Simulation summary

KNiTiS<sub>3</sub> (#11) / HSE06 / calculated band-gap energy: 1.05 eV
Cd<sub>2</sub>MnTe<sub>3</sub> (#156) / HSE06 / calculated band-gap energy: 2.01 eV